Simulation summary

B1 PbS, Zr substituting for Pb (Zr_Pb) by r2SCAN+rVV10 => r_min(Zr–S), charge state q = +2 2.61 Å, displacement of Zr from the lattice site in charge state +2 0.01 Å